First-principles data

Boltzmann equation in r²SCAN+U predicts that trigonal MnSnGeO6 (space group P312, no. 149) (temperature: 300) has a mean width of the phonons, as a share of their frequency, at 300 K by the Boltzmann equation in r2SCAN+U of 0.71 % and a share of the lattice thermal conductivity that is tunnelling between modes at 300 K by the Boltzmann equation in r2SCAN+U of 0.64 %.

r2SCAN gives the (100) surface plane of tetragonal La3Ti2Ge4N11 (space group P4, no. 75) a work function of 4.47 eV.